sX-LDA gives tetragonal Ti4IrAl5 in P4/mmm, no. 123 an average DOS within approximately ±0.2 eV of the Fermi level of 0.525 states/eV per atom.